Computed values

Q: What does SevenNet-l3i5 (machine-learned potential) give for Fe10SnPb [C2/m] (remark: doubtful: it relaxed to a cell whose proportions differ from the given one's by over 8%)?
A: The ΔH_f is 0.1 eV atom⁻¹.

Task: estimate the HSE12 result for GaSiO3 [P-31m].
Answer: CBM effective mass 0.40 m_e

Q: What does PET-OMat-S (machine-learned potential) give for TiW2Mo4Al [R-3m] (R-3m order with 50% unlike pairs)?
A: The Voigt–Reuss–Hill shear modulus is 65.72 GPa, the isotropic Young's modulus in the Voigt–Reuss–Hill (VRH) scheme is 179.1 GPa, the C11 is 319.3 GPa, the C12 is 171.5 GPa, the C13 is 155.7 GPa and the C33 is 344.7 GPa.

Task: estimate the HSE result for CaMgAsO₄F [C2/c].
Answer: ΔH_f -2.6 eV atom⁻¹

Q: What does LAK give for MnNF [Pmn2₁] (under an applied pressure of 2 GPa)?
A: The largest atomic spin magnetic moment is 2.609 μ_B.

Q: What does GGA-PBEsol give for CoNi₂Cu₂ [P3̄m1]?
A: The DOS within ~0.2 eV of E_F is 0.960 states/eV per atom, the spin polarization near the Fermi level is -63.19 % and the largest atomic spin magnetic moment is 1.680 μ_B.

Q: What does GGA-PBEsol give for BaSF [C2/m]?
A: The incompressibility is 49 GPa.

Q: What does HSE give for K2TiN2 [P-3m1] (+2.4% biaxial strain in the (0001) plane)?
A: The volume per atom is 19 Å³/atom.

Task: estimate the revPBE0 result for Lu₂ScCuO₆ [P1̄].
Answer: theoretical smallest valence-to-conduction band gap at the same k-point 3.020 eV and median optical transition energy 9.547 eV

Q: What does r2SCAN+rVV10 give for GeI₃F [Pnma] (under an applied pressure of 4.5 GPa)?
A: The hole eff. mass (directional harmonic avg.) is 0.703 m_e.

Task: estimate the PBEsol+DMFT result for Ni₂Cu₇ [Immm].
Answer: highest long-lived on-site d-electron moment in the paramagnetic (PM) phase 0.228 μ_B, maximum equal-time d-shell moment 1.000 μ_B and QP mass enhancement 1.570

Task: estimate the GGA-PBEsol result for TiMnCo₄Sn₂ [P4/nmm].
Answer: volume per atom 13 Å³/atom

Task: estimate the HSE result for TiWSe4 [P2/m] (on the lattice of HfWSe4).
Answer: theoretical band gap E_g 0.0 eV

Q: What does GGA-PBEsol give for SmAgAuGa2 [P4/nmm]?
A: The volume per atom is 20 Å³/atom.

Task: estimate the v2-sregTM result for Ti5VFe6 [Immm].
Answer: DOS within ~0.4 eV of E_F 0.755 states/eV per atom and largest atomic spin magnetic moment 0.023 μ_B

Q: What does TASK give for Cu₂CaSiSSe₃ [Cm]?
A: The hole eff. mass (directional harmonic avg.) is 0.765 m_e.

Q: What does r²SCAN give for Y₃Cu₂Au [P4/mmm]?
A: The DOS within ~0.2 eV of E_F is 0.527 states/eV per atom.

Task: estimate the LDA result for Ru₇IrNi₂ [P3m1] (remark: doubtful: it includes the strain energy of another functional's geometry).
Answer: ΔH_f 0.1 eV atom⁻¹

Task: estimate the GGA-PBEsol result for Sc₂MoO₆ [I4̄2m] (at the lattice parameters of Lu₂MoO₆).
Answer: incompressibility 90 GPa

Task: estimate the mBEEF result for MoNbS4 [Pmma] (remark: doubtful: it includes the strain energy of another functional's geometry).
Answer: ΔH_f -0.9 eV atom⁻¹

Task: estimate the HSE06+BSE result for ZnGaSiN₃ [Cc].
Answer: R at 589 nm 15.57 % and refractive index at 589 nm 2.304

Q: What does PET-OMat-S (machine-learned potential) give for MgMn₆Se₅Te₂ [R3m] (remark: without LO-TO splitting)?
A: The maximum zone-center phonon frequency (no LO-TO splitting) is 300 cm-1.

Q: What does GGA-PBEsol give for K3GaH2F4 [C2/m]?
A: The volume per atom is 16 Å³/atom.

Task: estimate the vdW-DF-C09 result for Zn₂HgP₆F₆ [C2/m].
Answer: CBM effective mass 0.23 m_e